anatase-type ZrO2, (101) surface by r²SCAN => E_vac − E_VBM 7.5 eV
HgZn2Si3As6 (Pna21, #33), (010) surface by r²SCAN => E_vac − E_VBM 5.3 eV
SrNiO2 (R-3, #148), (11-20) surface, without spin polarization by r²SCAN => E_vac − E_VBM 2.1 eV
AgScHfSe2S2 (P4122), (110) surface by r²SCAN => E_vac − E_VBM 5.7 eV
CuP15 (P21/c), (011) surface by r²SCAN => E_vac − E_VBM 5.5 eV
KEr2CuS4 (Cmcm, #63), (130) surface by r²SCAN (remark: 4f levels left out) => E_vac − E_VBM 4.5 eV
Na2BeSiSe4 (Pc, #7), (010) surface by r²SCAN => E_vac − E_VBM 5.7 eV
LiMgScNb6O11 (P21/m, #11), (100) surface by r²SCAN => E_vac − E_VBM 4.2 eV
ThW6S8 (R-3), (11-20) surface by r²SCAN => E_vac − E_VBM 5.1 eV
BaAc2O4 (R-3m, #166), (01-15) surface by r²SCAN+rVV10 => E_vac − E_VBM 4.2 eV
HgV2O6 (P-1, #2), (13-3) surface by r²SCAN+rVV10 => E_vac − E_VBM 8.7 eV
PtSbI (P21/m), (001) surface by r²SCAN+rVV10 => E_vac − E_VBM 5.0 eV
TiGeO4 (P3121), (01-12) surface by r²SCAN => E_vac − E_VBM 8.1 eV
HfSi2P4 (R3m, #160), (0001) surface by r²SCAN => E_vac − E_VBM 5.8 eV
BaNdFeO4 (Pnma, #62), (010) surface by r²SCAN+U (remark: 4f levels left out) => E_vac − E_VBM 5.3 eV
Mg3Ti4GeO12 (R-3, #148), (0001) surface by r²SCAN => E_vac − E_VBM 6.6 eV
Ba2CuO3 (Immm, #71), (001) surface by r²SCAN+rVV10 => E_vac − E_VBM 2.0 eV
Ca5O4Te (P21/m), (001) surface by r²SCAN => E_vac − E_VBM 5.8 eV
PdV2O6 (C2/c, #15), (021) surface by r²SCAN+U+rVV10 => E_vac − E_VBM 6.7 eV
Rb2ScAl9C2Se12 (P-4m2), (112) surface by r²SCAN => E_vac − E_VBM 5.7 eV
BaMg2N2 (P-3m1, #164), (01-11) surface by r²SCAN => E_vac − E_VBM 2.5 eV
SnICl (Pca21, #29), (010) surface by r²SCAN+rVV10 => E_vac − E_VBM 6.6 eV
TiTa2N5 (Cmcm, #63), (110) surface by r²SCAN => E_vac − E_VBM 5.0 eV
CuAu2TaTe4 (P-42m, #111), (100) surface by r²SCAN+rVV10 => E_vac − E_VBM 4.7 eV